PET-OMAD-S (machine-learned potential) run on AgPS (space group Pnma), shear strain of +3% between the [010] and [100] directions finished: energy relative to the unstrained cell = 0.540 meV/atom, shear stress = 0.282 GPa
PBEsol run on Co₄Ag₃ (space group R3̄m), -1.5% uniaxial strain parallel to [112̄0] finished: net moment = 0.95 μB per atom
PBEsol run on TiCoNi2Ge2 (space group P4mm) finished: lattice constant a = 3.576 Å, lattice constant c = 6.050 Å, density = 7.929 g/cm³, mean distance to the nearest neighbour = 2.396 Å
PBEsol run on Al₂NbVO₈ (space group Pmma), +2.4% (001) biaxial strain, out-of-plane dimension fixed finished: hole mass (harmonic mean over directions) = 1.582 m_e
HSEsol run on ZrIr7 (space group Fm-3m) finished: density of states within about 0.2 eV of the Fermi level = 0.419 states/eV per atom
SevenNet-0 (machine-learned potential) run on CdOsBr₆ (space group R3̄) finished: volume = 30.1 Å³ per atom
HSE06 run on Ru₃Mo₄ (space group I4/mmm) finished: volume = 14.8 Å³ per atom
HSE06 run on Cd2Be4Se3Te3 (space group P3m1), +1.6% biaxial strain in the (0001) plane finished: strain normal to the (0001) plane = -0.790 %
LDA run on MnAu6Cd (space group C2/m) finished: net moment = 0.50 μB per atom
HSE06 run on BaCa3O4 (space group Cmmm) finished: lattice constant a = 7.112 Å, lattice constant b = 10.03 Å, lattice constant c = 3.528 Å, density = 4.245 g/cm³, mean distance to the nearest neighbour = 2.456 Å, shortest distance from O to its first shell of neighbours = 2.402 Å
MS-PBEl run on Y₂C₃N₆ (space group R3̄c), biaxially strained by +1.2% in the (0001) plane finished: theoretical band gap = 4.41 eV
rev-vdW-DF2 run on ZrTi₂Se₆ (space group C2/m), biaxially strained by +1% in the (001) plane finished: volume = 23.9 Å³ per atom
vdW-DF-cx run on Ag8Li (space group P-3m1) (remark: doubtful: it includes the strain energy of another functional's geometry) finished: energy of formation = -0.02 eV per atom
PBEsol run on BaCa₂NP (space group P4/mmm), at the lattice parameters of SrCa₂NP finished: density of states within about 0.2 eV of the Fermi level = 0.181 states/eV per atom
PBEsol run on UAg₂Si₂ (space group I4/mmm) finished: density = 9.601 g/cm³, mean distance to the nearest neighbour = 2.551 Å, lattice constant a = 4.019 Å, lattice constant c = 10.92 Å, mean distance from the Ag site to its 4 nearest neighbours = 2.561 Å
r²SCAN+SOC run on Ti6In2N (space group P-3m1), at 4.5 GPa finished: density of states within about 0.2 eV of the Fermi level = 1.041 states/eV per atom
r2SCAN run on Sr3SiN3 (space group R-3) (remark: doubtful: the gap is so narrow that the bands may be inverted) finished: hole mass (harmonic mean over directions) = 0.577 m_e
r2SCAN run on W₃Mo₄ (space group Fmm2), -1.6% uniaxial strain parallel to [001] finished: density of states within about 0.2 eV of the Fermi level = 0.513 states/eV per atom, energy relative to the unstrained cell = 4.492 meV/atom, uniaxial stress, positive in tension = -5.675 GPa
MACE-MPA-0 (machine-learned potential) run on Sc₂CoGa (space group P4/mmm) finished: bulk modulus = 88 GPa
rVV10 run on RePtS₃Se (space group P3m1) (remark: doubtful: the cell is unstable against strain in DFT) finished: elastic constant C44 = 21.51 GPa, Poisson's ratio (Hill average) = 0.307
PBEsol run on HgZn3SSe3 (space group Cm) finished: hole mass (harmonic mean over directions) = 0.164 m_e
r2SCAN run on Sr₂IrRhZn₄ (space group Amm2), shear strain of +3.38% between the [001] and [100] directions finished: mean distance to the nearest neighbour = 2.676 Å, shortest distance from Ir to its first shell of neighbours = 2.539 Å, longest distance from Ir to its first shell of neighbours = 2.562 Å
r2SCAN run on LaYSbBi (space group R3m), +2% uniaxial strain parallel to [112̄0] finished: lattice constant a = 4.565 Å, lattice constant c = 22.11 Å, density = 6.893 g/cm³, mean distance to the nearest neighbour = 3.177 Å, shortest distance from Bi to its first shell of neighbours = 3.180 Å, longest distance from Bi to its first shell of neighbours = 3.310 Å
vdW-DF3-opt1 run on CuAg7 (space group Fm-3m) (remark: doubtful: it includes the strain energy of another functional's geometry) finished: energy of formation = 0.05 eV per atom